{"formula": "the gas-phase dissociation TiClI⁻ → TiCl⁻ + I", "xc": "ωB97M-V//ωB97X-D3(BJ)", "remark": "not checked against measurements; a ground state's spin is unsure", "dissociation energy (T = 0 K) [eV]": 3.81}
{"formula": "reaction Ru(PhEt)(chd)* → Ru(cyclo[C(CHCH3)CHCHCHCHCH])(chd)* + H* on Ru(0001)", "case": "PhEt: ethylbenzene, chd: 1,3-cyclohexadiene", "xc": "r2SCAN+rVV10//rev-vdW-DF2", "remark": "the same calculation in rev-vdW-DF2 missed its lab check", "intrinsic activation energy of the surface step, from the adsorbed reactant [eV]": 0.29, "transition-state level on the energy profile, with the gas-phase reactant as zero [eV]": -2.10}
{"formula": "wz-Al0.75Sc0.25N with a cation-site La concentration of 8.33%", "case": "(0001) film at +3% biaxial strain, one quasi-random Al32Sc12La4N48 cell", "xc": "r²SCAN", "remark": "the same calculation in r2SCAN+rVV10 missed its lab check", "thickness-mode electromechanical coupling coefficient kt² [%]": 25.3}
{"formula": "nickel interstitial embedded in the layer of an unsupported 2H-WSe2 monolayer", "xc": "rev-vdW-DF2", "remark": "the same atoms are lower as another defect; not checked against measurements", "binding energy of the free neutral atom to the sheet (positive if bound) [eV]": 2.59}
{"formula": "a parallel bilayer of PtS2 on H-MoTe2 in AbA AbC stacking", "case": "sites lettered from the bottom, anions in capitals, strained to a common lattice", "xc": "DFT-LDA", "remark": "not checked against measurements", "energy with respect to AbA BcA stacking [meV per unit cell]": 123.66, "interlayer distance between facing atomic planes [angstrom]": 3.881, "potential step ΔV (upper minus lower vacuum) [mV]": -145.4}
{"formula": "a-Al2O3 with an OH site density of 7.2 sites/nm²", "case": "reaction O-H* + SiH3Me → O-SiH2Me* + H2 (SiH3Me = methylsilane), 1.11 nm² cell", "xc": "r2SCAN+rVV10", "remark": "this method missed its lab check on barriers; a higher saddle may lie on the way; includes a surface proton's move; one patch of a glass that a learned potential made; other bonds change too; the slab has a lower form", "activation energy Ea referenced to the adsorbed state [eV]": 0.71}
{"formula": "single Y atom on free-standing monolayer 1H-MoS2 doped with O at both S sites of one column", "case": "where it lands", "xc": "r2SCAN+rVV10", "remark": "this method missed its lab check", "atom–sheet distance, measured from the sheet's mid-plane [angstrom]": 2.58}
{"formula": "GaCl adsorbate on the clean (111) surface of copper", "case": "coverage 1.14 per nm², intact", "xc": "rev-vdW-DF2", "remark": "the same calculation in r2SCAN+rVV10 missed its lab check", "ΔE_ads (negative means binding) [eV]": -1.38}
{"formula": "clean W(110)", "case": "surface W atom (bonded to H and 10 W; level with the adsorbate-free surface's top heavy atom; one of 3 alike) beside reacted H2 (split into 2 × H (on W)), coverage 0.88 per nm²", "xc": "RPBE ΔSCF on r2SCAN+rVV10 geometries", "remark": "its lab check passed, but had no case like this; other products may be lower", "W 4f7/2 binding energy (referenced to the Fermi level, calibrated to one measured line) [eV]": 31.22, "W 4f7/2 relative binding energy (substrate line set to zero) [eV]": -0.17}
{"formula": "reaction Ta((CH3)3CN)(N(CH3)2)* → Ta((CH3)3CN)* + N(CH3)2* on Si-terminated TaSi2(10-12)", "xc": "r2SCAN+rVV10//rev-vdW-DF2", "remark": "this method puts whole depositions too far uphill", "energy of reaction with all species adsorbed separately [eV]": 0.22}
{"formula": "gaseous LaCl3(SMe2)⁺", "case": "doublet, cation of: trichloro(dimethyl sulfide)lanthanum", "xc": "ωB97X-D3(BJ)", "shortest La–Cl bond length (central atom to ligand) [angstrom]": 2.561, "longest centre–ligand distance r_max(La–Cl) [angstrom]": 2.672, "La-S internuclear distance [angstrom]": 3.156, "Cl-La-Cl bond angle (min.) [degrees]": 102, "maximum bond angle θ(Cl-La-Cl) [degrees]": 114, "θ_min(Cl–La–S) [degrees]": 55}
{"formula": "bulk HfF4", "sg": "C2/c", "case": "etch reaction HfF4(s) + H(Me2amd)(g) → HfF3(Me2amd)(g) + HF(g) (Me2amd = N,N'-dimethylacetamidinate)", "xc": "HSE06-D3(BJ)//r2SCAN+rVV10", "remark": "only r2SCAN+rVV10 has a lab check's verdict", "net reaction energy per atom removed [eV]": 2.52}
{"formula": "3C-SiC (space group F-43m) doped with 1.5×10²¹ cm⁻³ As occupying 3.12% of the Si sites", "case": "periodic array of neutral dopants, at the undoped r2SCAN lattice, no spin-orbit coupling", "xc": "HSE06 on r2SCAN geometries", "remark": "not checked against measurements", "height of the Fermi level above the conduction band bottom [eV]": 0.656}
{"formula": "amorphous In-Zn oxide (In:Zn = 1:5)", "case": "Zn atom (bonded to 4 O; 2.56 Å from the defect) at an O vacancy holding two H (charge +2; as one H on metal and a hydroxyl; the missing O was bonded to 3 In; nearest metals In at 2.1 Å, In at 2.2 Å, In at 2.9 Å, Zn at 3.5 Å and In at 3.6 Å)", "xc": "r²SCAN", "remark": "such values missed their lab check; a learned potential made the glass", "QCC C_Q for Zn-67 [MHz]": 12.8, "EFG asymmetry parameter η": 0.36}
{"formula": "non-crystalline InGaZnO4", "case": "Ga atom (neighbours O at 1.85 and 1.89 Å; H at 1.55 Å; nearest metal Zn at 2.69 Å; 1.55 Å from the defect) at an O vacancy holding one H (charge 0; as H on metal; the missing O was bonded to 1 In, 1 Ga and 1 Zn; nearest metals Ga at 1.6 Å, In at 1.8 Å, Ga at 2.6 Å, Ga at 3.5 Å and Ga at 3.6 Å)", "xc": "LAK on r2SCAN geometries", "remark": "not checked against measurements; a learned potential made the glass; the structure isn't a minimum in HSE06; the isotropic part lacks core polarization; this form is never the stable one in HSE06", "isotropic ⁶⁹Ga hyperfine interaction A_iso [MHz]": -45.0, "smallest-magnitude ⁶⁹Ga A-tensor principal value [MHz]": 127, "principal value of A(⁶⁹Ga) with the second-largest magnitude [MHz]": -127, "principal ⁶⁹Ga HFCC (largest in magnitude) [MHz]": -136}
{"formula": "SiHCl3 on an initially clean (110) surface of NiAl", "case": "coverage 1.08 per nm², intact", "xc": "r2SCAN+rVV10", "remark": "this method missed its lab check; at best metastable, as a reacted form is lower in r2SCAN+rVV10", "ΔE_ads (negative means binding) [eV]": -0.35}